A rhodium-on-selenium substitution (Rh_Se) in 2H beta-gallium selenide (site fraction 1/16) was studied in r2SCAN+rVV10 (remark: doubtful: it includes the strain energy of another functional's geometry), where its substitution energy equals 3.04 eV.

A tungsten-on-germanium substitution (W_Ge) in GeAs2Te4 [R-3m] (site fraction 1/4) was studied in HSE06 hybrid DFT (remark: doubtful: it includes the strain energy of another functional's geometry), where its substitution energy equals 1.69 eV.

Ge substituting for P in LiHAlPO5 [P-1] (1 in 4) was studied in DFT (PBEsol), where its substitution energy equals 5.33 eV.

Within r2SCAN meta-GGA, a phosphorus-on-selenium substitution (P_Se) in NaYSSe [R3m] (site fraction 1/7) is found to have a substitution energy of 3.23 eV.

A nickel-on-silicon substitution (Ni_Si) in titanium disilicide [P3_212] (site fraction 1/18) was studied in PET-OMat-S (machine-learned potential), where its substitution energy equals 0.77 eV.

Within PET-MAD-S 1.6 (machine-learned potential), a germanium-on-carbon substitution (Ge_C) in niobium gallium carbide MAX phase [P6_3/mmc] (site fraction 1/8) is found to have a substitution energy of 3.78 eV.

A germanium-on-aluminum substitution (Ge_Al) in LaAg3Al [I4mm] (site fraction 1/5) was studied in BEEF-vdW (remark: doubtful: it includes the strain energy of another functional's geometry), where its substitution energy equals -0.24 eV.

A niobium-on-vanadium substitution (Nb_V) in VIr2Co [P4/mmm] (site fraction 1/8) was studied in MS1 (remark: doubtful: it includes the strain energy of another functional's geometry), where its substitution energy equals 0.02 eV.